Computed values

Q: What does r²SCAN give for Np2PaNa3S6 (No. 12)?
A: The states at the Fermi level per eV per atom of its element (Pa 6d) is 0.43, the states at the Fermi level per eV per atom of its element (Pa 5f) is 1.92, the states at the Fermi level per eV per atom of its element (Np 6d) is 0.58, the states at the Fermi level per eV per atom of its element (Np 5f) is 0.44 and the states at the Fermi level per eV per atom of its element (S 3p) is 0.052.

Q: What does r²SCAN give for AuRhV6 (No. 200)?
A: The states at the Fermi level per eV per atom of its element (V 3d) is 1.15, the states at the Fermi level per eV per atom of its element (Rh 4d) is 0.48 and the states at the Fermi level per eV per atom of its element (Au 5d) is 0.27.

Task: estimate the r²SCAN+U result for Sn2NiBa3O9 (No. 164).
Answer: states at the Fermi level per eV per atom of its element (Ba 5d) 0.022, states at the Fermi level per eV per atom of its element (Ni 3d) 0.22, states at the Fermi level per eV per atom of its element (Sn 5s) 0.010, states at the Fermi level per eV per atom of its element (Sn 5p) 0.013 and states at the Fermi level per eV per atom of its element (O 2p) 0.51

Q: What does r²SCAN give for Hf4CO (I41md)?
A: The states at the Fermi level per eV per atom of its element (Hf 5d) is 0.36, the states at the Fermi level per eV per atom of its element (C 2p) is 0.099 and the states at the Fermi level per eV per atom of its element (O 2p) is 0.042.

Task: estimate the r²SCAN result for Mn2CoS4 (No. 12).
Answer: states at the Fermi level per eV per atom of its element (Co 3d) 0.81, states at the Fermi level per eV per atom of its element (Mn 3d) 0.31 and states at the Fermi level per eV per atom of its element (S 3p) 0.27

Q: What does r²SCAN give for IrFe3Sc2 (No. 194)?
A: The states at the Fermi level per eV per atom of its element (Sc 3d) is 0.37, the states at the Fermi level per eV per atom of its element (Fe 3d) is 0.53 and the states at the Fermi level per eV per atom of its element (Ir 5d) is 0.37.

Q: What does r²SCAN give for LaYAgAu (F-43m)?
A: The states at the Fermi level per eV per atom of its element (La 5d) is 0.84, the states at the Fermi level per eV per atom of its element (La 4f) is 0.10, the states at the Fermi level per eV per atom of its element (Y 4d) is 0.77, the states at the Fermi level per eV per atom of its element (Ag 4d) is 0.052 and the states at the Fermi level per eV per atom of its element (Au 5d) is 0.089.

Q: What does r²SCAN give for MnCuSrSe3 (No. 63)?
A: The states at the Fermi level per eV per atom of its element (Sr 4d) is 0.093, the states at the Fermi level per eV per atom of its element (Cu 3d) is 0.47, the states at the Fermi level per eV per atom of its element (Mn 3d) is 0.33 and the states at the Fermi level per eV per atom of its element (Se 4p) is 0.58.